First-principles data

r²SCAN run on CrMoN4Y [P2_1/m, no. 11] finished: ρ = 5.13 g/cm³, energy relative to the most stable decomposition products = 107 meV atom⁻¹, cohesive energy = 5.56 eV per atom
HSE run on GeIrO4 [P2_1/c, no. 14] finished: average volume per atom = 9.9 A^3/atom
r²SCAN run on C2Nb7 [R-3m, no. 166] finished: ρ = 8.00 g/cm³, energy relative to the most stable decomposition products = 165 meV atom⁻¹, cohesive energy = 6.92 eV per atom, density of states at the Fermi level = 0.70 per eV per atom
GGA-PBEsol run on N5Ti3V2 [P6_3/mmc, no. 194] finished: modulus of rigidity = 208 GPa, Young's modulus E = 513 GPa